{"formula": "HfNi2Cu", "sg": "I-4m2", "xc": "r2SCAN+rVV10", "density of states within about 0.2 eV of the Fermi level [states/eV per atom]": 0.278, "mean Fermi velocity [10⁵ m/s]": 5.748}
{"formula": "cubic V₆InSb", "sg": "Pm3̄", "xc": "optB86b-vdW", "density of states within about 0.2 eV of the Fermi level [states/eV per atom]": 1.577}